| Crystal | Case | Functional | Remark | Mo Bader charge (ground state) [e] | Bader charge of Mo with the core hole (hole charge included) [e] |
|---|---|---|---|---|---|
| O(2×1)/Mo(110) with threefold-hollow adsorption at θ_O = 0.5 | surface Mo atom (bonded to O and 10 Mo, and to Mo of the adsorbate; 1.0 Å below the adsorbate-free surface's top heavy atom; one of 2 alike) beside reacted Mo(C6H6)2 (split into C6H6Mo (on Mo and O) and C6H6 (with no bond to the surface)), coverage 0.89 × 10¹⁴ cm⁻² | r²SCAN on r²SCAN+rVV10 geometries | other products may be lower | 0.45 | 0.00 |